First-principles data

wet-etch step in which HF and H₃O⁺ in water jointly break the Si-Ge bond of the SiGe cluster model SiH₂(OH)-GeH₃, 3 additional explicit water molecules, 1 M preassociated etchant, associative pathway
functional: ωB97M-V/SMD//B3LYP-D4
remark: this method missed its lab check; the change with temperature is unreliable; ωB97M-V's barriers for Ge and SiGe are far above those from measured etch rates
Gibbs energy barrier at 80 °C (largest rise from the reactants or any minimum reached first): 93.0 kJ/mol
log10 of the Eyring rate per bond in s⁻¹ (80 °C, 1 mol/L of preassociated etchant): -0.9

Hf–O bond cleavage by HCl in the hafnium silicate cluster model Hf(OSiH₃)₂(OH)-OSiH₃ in aqueous solution, with 3 extra waters treated explicitly, 1 mol L⁻¹ preassembled etchant, metal first coordinates the incoming group
functional: ωB97M-V/SMD//B3LYP-D4
remark: this method missed its lab check; the change with temperature is unreliable; the metal has fewer neighbors than in many solids, so may react far more easily than its film; the metal may hold too few waters; ωB97M-V's barriers on metals are below measured ones; forms with a further bridge, which can be much lower, were left out
Gibbs energy barrier at 80 °C (largest rise from the reactants or any minimum reached first): 63.8 kJ/mol
log10 of the Eyring rate per bond in s⁻¹ (80 °C, 1 mol/L of preassociated etchant): 3.4